DFT results

compound & symmetry & system & method & remark & result \\
\hline
HfZrO4 & Pc & Ga on Hf's site next to Y on Zr's site, polar orthorhombic phase, Hf and Zr in alternate (001) planes, charge -1, spin 1/2, about C1 symmetry, nucleus: Zr with 7 O at 2.00 to 2.30 Å, 3.15 Å from the atom with the most spin & HSE06 hybrid DFT & this charge is never the stable one & C$_Q$(⁹¹Zr) 43.6 MHz; asymmetry parameter η 0.53; Voronoi spin population of the atom -0.004 electrons; atomic s spin population ρ$_s$ (PAW sphere) -0.001 electrons; N$_d$↑ − N$_d$↓ in the atom's PAW sphere -0.003 electrons \\
monoclinic ZrO$_2$ & - & selenium substitutional on oxygen ($\mathrm{Se_{O}}$), charge -1, spin 1/2, on the O site with 3 Zr at a mean 2.09 Å, about C1 symmetry, nucleus: Zr with 7 O at 2.06 to 2.31 Å, 5.59 Å from the atom with the most spin & DD-PBE0 on HSE06 geometries & not checked against measurements & C$_Q$(⁹¹Zr) -25.7 MHz \\